KNaTl2Cl8 in I-4, -1% uniaxial strain along [100] / DFT-PBEsol / effective mass of electrons 0.52 m0
PbSnFe in Ima2, #46, spins alternating (110) planes / BLYP / magnetic moment 0.00 Bohr magnetons per atom
Zn4Cd2MgTe7 in R3m, #160, at 2 GPa / DFT (r2SCAN) / effective mass of electrons 0.12 m0
SnAlCu6 in P-6m2, #187 / HISS / volume 13.4 Å³/atom
NbV5 in P-3m1, +2% uniaxial strain along [0001], other dimensions held / WC / mean density of states in a window of roughly ±0.2 eV centred on EF 1.728 states/eV per atom
AlInPSb in P3m1, #156, on the lattice of InGaPSb / hybrid DFT (HSE06) / computed Eg 0.78 eV
AlPdLa in Pnma, #62, on the lattice of GdPdAl / PBEsol+U / mean density of states in a window of roughly ±0.4 eV centred on EF 0.497 states/eV per atom
In8IrCu3 in Pm-3m, #221 / optB88-vdW (remark: doubtful) / mean density of states in a window of roughly ±0.4 eV centred on EF 0.391 states/eV per atom
NiPd2Fe4Mn in P4/mmm, #123, -1.2% uniaxial strain along [100] / DFT-PBEsol / mean density of states in a window of roughly ±0.2 eV centred on EF 0.909 states/eV per atom / spin polarisation near the Fermi level -10.04 % / largest on-site spin moment 2.862 μB / energy relative to the unstrained structure 1.586 meV per atom / uniaxial stress σ (positive in tension) -2.312 GPa
Ga2MnSbO8 in Cmmm, #65, at 20 GPa / hybrid DFT (HSE06) / largest on-site spin moment 2.492 μB
Ag2PdO in Cmcm, #63 / DFT-PBEsol / volume 14.3 Å³/atom
ordered In0.5Al0.5Te in I4/mcm, #140 / DFT (r2SCAN) / heat of formation -0.47 eV atom⁻¹
Ru3Ir3W2 in P-3m1, #164 / DFT (LDA) / volume 13.9 Å³/atom
Pt3Cu5 in Cmmm / EAM (force field) / volume 12.3 Å³/atom
Al3FePt2Hf3 in P-62m, #189 / hybrid DFT (HSE06) (remark: doubtful) / mean density of states in a window of roughly ±0.2 eV centred on EF 0.342 states/eV per atom
Mg3GaSn4 in Pmmm, +0.5% biaxial strain in the (001) plane / DFT (r2SCAN) / lattice parameter a 4.332 Å / unit cell dimension b 4.525 Å / cell length c 9.522 Å / theoretical density 5.493 g/cm3 / mean distance to the closest neighbouring atom 3.133 Å / minimum first-shell distance around Ga 3.132 Å
Hf3ZrC2 in Pm, +1% uniaxial strain along [010] / DFT-PBEsol / computed Eg 0.00 eV
LiBrI6 in R-3m, #166 / DFT-PBEsol / computed Eg^dir 1.000 eV
Zn2Pt2Co2ZrHf in P-4m2, #115 / TM / magnetic moment 0.26 Bohr magnetons per atom
Sb2RuFeO6 in Cm, #8 / DFT (r2SCAN) / volume 13.4 Å³/atom
PbCd2Se2Te in P3m1, #156 / DFT (LDA) / volume 31.6 Å³/atom
Al5Ni2Sc in Immm, #71 / MACE-MPA-0 (machine-learned potential) / lowest optical phonon frequency at Γ (imaginary shown as negative) 49.64 cm-1
GaFe3N in Cmcm, #63 / DFT-PBEsol / longitudinal acoustic velocity (polycrystalline average) 6.393 km s⁻¹ / polycrystalline transverse sound velocity 3.281 km s⁻¹ / θD from the mean sound velocity 503.8 K
Sn3Se3S2Te in Cm, #8 / HSE06+D3(BJ) / computed Eg 1.09 eV